Q: What does rev-vdW-DF2//r²SCAN+rVV10 give for Hf(NEtMe)4 adsorbed on Ge(100)-(2×1), with one OH and one H on each dimer, and every OH on the same side of the row (not dissociated, surface concentration 0.39E14 cm-2) (remark: not checked against measurements; at best metastable, as a reacted form is lower in r2SCAN+rVV10)?
A: The E$_{ads}$ (negative for stable adsorption) is -1.09 eV.

Q: What does RPBE-D3//r²SCAN+rVV10 give for MeOH adsorbed on β-Si3N4(0001) with 6.0 Si-H and 6.0 NH per nm² (coverage 0.67 per nm², intact) (remark: not checked against measurements)?
A: The E$_{ads}$ (negative for stable adsorption) is -0.47 eV.

Task: estimate the RPBE//rev-vdW-DF2 result for SiH3Cl adsorbed on Ni/Si-terminated NiSi(111) precovered with 1.9 Me-amd per nm² (1.54 nm² cell, Me-amd: N,N'-dimethylacetamidinate) (remark: the same calculation in rev-vdW-DF2 missed its lab check on clean surfaces; an adsorbed state may be short-lived; the search may have missed a lower arrangement of the layer).
Answer: adsorption energy (negative values indicate binding) -0.03 eV

Q: What does r²SCAN+rVV10//rev-vdW-DF2 give for Co(CO)$_{4}$ adsorbed on the CO-precovered (3.4 nm⁻²), Co/Si-terminated CoSi(100) surface (supercell area of 1.17 nm²) (remark: the same calculation in rev-vdW-DF2 missed its lab check on clean surfaces; it may split as it lands; the slab's lower magnetic state isn't used)?
A: The adsorption energy (negative values indicate binding) is -2.94 eV.

Task: estimate the rev-vdW-DF2//r²SCAN+rVV10 result for CF3 adsorbed on bare monoclinic HfO2(-111) (coverage 0.76 per nm², intact) (remark: not checked against measurements).
Answer: E$_{ads}$ (negative for stable adsorption) -1.16 eV

Q: What does RPBE-D3//r²SCAN+rVV10 give for AlMe2(OiPr) adsorbed on bare Cu2O(111) (not dissociated, surface concentration 0.81E14 cm-2) (remark: not checked against measurements; counts from the monomer, though the vapour can be largely dimers; at best metastable, as a reacted form is lower in r2SCAN+rVV10)?
A: The E$_{ads}$ (negative for stable adsorption) is -2.86 eV.

Q: What does rev-vdW-DF2 give for the BDMADMS precursor on a clean Pd(111) surface (not dissociated, surface concentration 0.95E14 cm-2) (remark: the same calculation in r2SCAN+rVV10 missed its lab check)?
A: The E$_{ads}$ (negative for stable adsorption) is -1.53 eV.

Q: What does rev-vdW-DF2 give for cyclo[C(CH3)CH2CH2CH2CH] adsorbed on Ir(100) (remark: this method missed its lab check)?
A: The adsorption energy (negative values indicate binding) is -1.79 eV and the formation energy with CH$_{4}$(g) and H$_{2}$(g) as reference states is 3.45 eV.